DFT results

According to r2SCAN+rVV10 shifted to the HSE06 gap, K4SiSe4 (P42/nmc) has a direct absorption onset at α = 1 μm⁻¹ of 3.75 eV, a theoretical energy difference ΔE (absorption onset minus band gap) of 0.50 eV, a direct absorption onset at α = 10 μm⁻¹ of 4.22 eV, an α at 589 nm (direct transitions only) of 0.00 per μm and a limiting efficiency of a 0.5-micrometre-thick solar cell based on the direct absorption spectrum of 0.7 %.